Computed values

Task: estimate the r2SCAN+rVV10 result for a neutral Ge atom on In's site in unpassivated clean InP(110) surface (1.47 nm² surface cell).
Answer: q_Bader(Ge), first atomic layer 0.54 e, net atomic charge of Ge from Bader analysis, second layer 0.74 e, Ge Bader charge, third atomic layer 0.73 e, net atomic charge of Ge from Bader analysis, fourth atomic layer 0.66 e and Ge Bader charge, sixth atomic layer 0.66 e